Calculated properties

crystal & symmetry & case & functional & result \\
\hline
GaC$_{2}$H$_{6}$TeI & P1, no. 1 & Zn replacing Ga (Zn$_{Ga}$) & r²SCAN+rVV10, against HSE06's band edges & acceptor level position above E$_{v}$ 0.67 eV; deepest defect level measured from the nearest band edge 0.67 eV; acceptor-related photoluminescence band maximum ħω_max 1.25 eV; classical capture barrier 2.36 eV \\
RbGaO2 & I-42d & Mg on Ga's site & r²SCAN, against HSE06's band edges & acceptor level position above E$_{v}$ 1.68 eV; deepest defect level measured from the nearest band edge 1.68 eV \\